{"formula": "ordered GeS0.125Se0.875", "sg": "Pm", "xc": "rev-vdW-DF2", "hole mass (harmonic mean over directions) [m_e]": 0.414}
{"formula": "Al6GaScN8", "sg": "C2/m", "case": "ε_biax = +1.5% in the (100) plane", "xc": "PBEsol", "hole mass (harmonic mean over directions) [m_e]": 0.513, "energy relative to the unstrained cell [meV/atom]": 5.100, "mean in-plane stress, positive in tension [GPa]": 6.087}
{"formula": "w-BN", "sg": "P63mc", "case": "-1.6% biaxial strain in the (11-20) plane", "xc": "GFN1-xTB (tight binding)", "hole mass (harmonic mean over directions) [m_e]": 0.991, "energy relative to the unstrained cell [meV/atom]": 9.895, "mean in-plane stress, positive in tension [GPa]": -17.23}
{"formula": "Ge4S2SeTe", "sg": "Pm", "xc": "r2SCAN", "hole mass (harmonic mean over directions) [m_e]": 0.290}
{"formula": "BiNbLi2O6", "sg": "R3", "case": "ε_biax = -0.5% in the (0001) plane", "xc": "PBE", "hole mass (harmonic mean over directions) [m_e]": 2.110}
{"formula": "TlSbO3", "sg": "R-3", "case": "on the lattice of KSbO3", "xc": "r2SCAN+rVV10", "remark": "doubtful", "hole mass (harmonic mean over directions) [m_e]": 2.269}
{"formula": "TaNO", "sg": "C2/m", "xc": "PBEsol", "remark": "doubtful", "hole mass (harmonic mean over directions) [m_e]": 1.067}
{"formula": "24R-silicon carbide", "sg": "R3m", "case": "strained +3.6% in shear between [0001] and [1-100]", "measured": "unstrained SiC (alpha, wurtzite, P63mc): hole mass 1 m_e (300 K)", "xc": "PBE+D3(BJ)", "hole mass (harmonic mean over directions) [m_e]": 0.605}